Calculations on the etch step (*Si)3SiF + HF(g) → (*Si)2SiF2 + *SiH (HF breaking the Si-Si back bond) on Si(111) covered by 1 ML F (one per top Si atom) (1.15 nm² cell) with ωB97M-V//r²SCAN+rVV10 with a CCSD(T) cluster correction (remark: not checked against measurements) yield an adsorption energy of the unreacted molecule (negative = exothermic) of -0.10 eV and a reaction energy from the separated reactants to the product of -0.46 eV.
With rev-vdW-DF2//r²SCAN+rVV10, we obtain for the etch step (*O)2SiF2 + HF(g) → (*O)SiF3 + *OH (HF breaking the Si-O back bond; once the site has reacted with 1 HF) on amorphous SiO2 surface bearing 4.1 OH per square nanometre (at a site where one Si atom starts bonded to F at 1.57, F at 1.57, O at 1.61, O at 1.61 Å, 1.45 nm² cell) (remark: not checked against measurements; one patch of a glass that a learned potential made; one site of one small amorphous model; the surface is metastable, as it has a lower form) an adsorption energy of the unreacted molecule (negative = exothermic) of -0.69 eV, a reaction energy from the separated reactants to the product of -0.50 eV and an energy change of reaction from isolated reactants to product, best site found of -0.58 eV.
Calculations on the etch step (*Si)Ge(OH)3 + H2O(g) → *SiH + Ge(OH)4(g) (H2O breaking the last Ge-Si back bond; once the site has reacted with 2 H2O) on Si0.5Ge0.5(100)-(2×1), with one H on each dimer atom (at the Ge that starts bonded to O at 1.78, O at 1.79, O at 1.80 and Si at 2.39 Å, whose 2.39 Å bond breaks, 1.22 nm² cell) with rev-vdW-DF2//r²SCAN+rVV10 (remark: not checked against measurements; one random arrangement of the alloy) yield an adsorption energy of the pre-reaction complex (negative if exothermic) of -0.44 eV.
Calculations on the reaction N-Hf(C5H5)(NMe2)2* + NH3 → N-Hf(C5H5)(NH2)(NMe2)* + HNMe2 (co-reactant's ligand exchange; following N-H* + HfCp(NMe2)3 → N-Hf(C5H5)(NMe2)2* + HNMe2; the grafted Hf is bonded to one NH of the surface) on β-Si3N4(0001) with 6.0 surface NH2 and 6.0 surface NH species per square nanometre (1.50 nm² cell) with RPBE//r²SCAN+rVV10 (remark: not checked against measurements) yield a precursor-state adsorption energy before reaction (negative = bound) of 0.04 eV, an energy of the separated products relative to the separated reactants of -0.28 eV, an E(separated products, best site found) − E(separated reactants) of -0.56 eV, a ΔE_rxn from the separated reactants to the adsorbed products, prior to desorption of 0.71 eV and an energy cost of desorbing the gaseous product from the surface of -0.99 eV.